Crystal & Space group & System & Theory & Remark & Relative energy (above r2SCAN's most stable site, which has H next to 1 Co; without zero-point energy) [eV] \\
\hline
CoSi$_{2}$ & Fm$\bar{3}$m, no. 225 & $\mathrm{H_{i}}$, another low site, H next to 2 Si and 2 Co, 1.33 Å from the nearest ideal Si site & r2SCAN+rVV10 on rescaled r2SCAN geometries & not checked against measurements & 0.18 \\